{"formula": "orthorhombic B4P2AsSb", "sg": "Amm2, orthorhombic", "case": "P = 2.5 GPa", "xc": "PBEsol", "remark": "without LO-TO splitting", "top zone-centre optical mode [cm⁻¹]": 762}
{"formula": "orthorhombic Hg2ZnTe3", "sg": "Imm2, orthorhombic", "xc": "r2SCAN", "remark": "without LO-TO splitting", "top zone-centre optical mode [cm⁻¹]": 170}